## Li2PtH6 in Fm-3m
HSE06 results
theoretical energy band gap: 3.90 eV